{"compound": "methylated a-SiO2 slab modeling SiOCH, bearing 2.8 Si-CH3 groups and 1.4 OH groups per nm²", "system": "reaction O-H* + Ru(EtCp)(NC4H4) → O-Ru(EtCp)* + pyrrole (Ru(EtCp)(NC4H4) = (ethylcyclopentadienyl)(pyrrolyl)ruthenium), 1.45 nm² cell", "method": "HSE06-D3(BJ)//r²SCAN+rVV10", "remark": "not checked against measurements; one patch of a glass that a learned potential made; the slab may have a lower form", "reaction energy (from the separated reactants to the adsorbed products) [eV]": -0.19, "reaction energy (from the separated reactants to the separated products) [eV]": 1.01, "desorption energy of the gaseous product [eV]": 1.19}
{"compound": "H2O(a) → OH(a) + H(a) on the Ru(0001) facet", "method": "rev-vdW-DF2", "remark": "not checked against measurements", "reaction energy (each species adsorbed separately) [eV]": -0.53}
{"compound": "clean molybdenum (110) surface", "system": "reaction [C2H5O]* + Mo(PhEt)2 → [C2H5O]Mo(PhEt)* + PhEt (Mo(PhEt)2 = bis(ethylbenzene)molybdenum) at a full inhibitor layer of ethanol (bound by EtOH → C2H5O* + ½ H2; 5.9 per nm²), less one molecule per cell,, 1.54 nm² cell", "method": "optB88-vdW//r²SCAN+rVV10", "remark": "not checked against measurements; a structure isn't fully relaxed; the reference layer relaxed to a lower form; the separated products may be too high", "reaction energy (from the separated reactants to the separated products) [eV]": 0.03}
{"compound": "carbon-depositing step CH2C(C)O* → CH2CO* + C* on the (111) face of rhodium", "method": "rev-vdW-DF2", "remark": "not checked against measurements", "reaction energy (each species adsorbed separately) [eV]": -0.29}
{"compound": "the reaction CH2CCCHCHC* → CHCCCHCHC* + H* on Ir(211)", "method": "rev-vdW-DF2", "remark": "not checked against measurements", "reaction energy (each species adsorbed separately) [eV]": -0.33}
{"compound": "amorphous Al2O3 with 7.2 OH per nm²", "system": "reaction O-H* + MoCl5 → O-MoCl4* + HCl at a full inhibitor layer of methanethiol (bound by MeSH + OH* → CH3S* + H2O; 4.5 per nm²), less one molecule per cell,, 1.11 nm² cell", "method": "rev-vdW-DF2//r²SCAN+rVV10", "remark": "not checked against measurements; one patch of a glass that a learned potential made; the slab has a lower form", "reaction energy (from the separated reactants to the separated products) [eV]": -0.27}
{"compound": "OH-terminated amorphous HfO2 (6.7 OH nm⁻²)", "system": "reaction O-[C3H7Cl2Si]* + Hf(NMe2)4 → O-Hf(NMe2)3* + [C3H7Cl2Si]NMe2* (Hf(NMe2)4 = tetrakis(dimethylamido)hafnium) at a full inhibitor layer of trichloro(propyl)silane (bound by Si(nPr)Cl3 + H* → SiC3H7Cl2* + HCl; 2.5 per nm²), less one molecule per cell,, 1.19 nm² cell", "method": "rev-vdW-DF2//r²SCAN+rVV10", "remark": "not checked against measurements; one patch of a glass that a learned potential made", "reaction energy (from the separated reactants to the adsorbed products) [eV]": -0.76}